Computed values

Compound; System; Method; Result
clean GaN (101̄0); "reaction SiH2Cl2(g) → SiH2Cl* + Cl* (dissociative adsorption; SiH2Cl goes to the Ga atom and Cl to the N atom) at two top atoms that face each other across a trough (bare Ga and bare N), 1.32 nm² slab cell"; r2SCAN+rVV10; "Bader charge of the reacting Ga atom at the transition state 1.50 e; Bader charge of the reacting N atom at the transition state -1.23 e; Bader charge of the reacting Si atom at the transition state 1.84 e; Bader charge of the reacting Cl atom at the transition state -0.20 e"
otherwise uncovered (110) surface of GaSb; reaction Cl* + H* → HCl(g) (recombinative desorption) at two top atoms that face each other across a trough (Ga-Cl and Sb-H), 1.58 nm² slab cell; r2SCAN+rVV10; "Bader charge of the reacting Ga atom at the transition state 0.51 e; Bader charge of the reacting Sb atom at the transition state -0.31 e; Bader charge of the reacting H atom at the transition state 0.18 e; Bader charge of the reacting Cl atom at the transition state -0.51 e"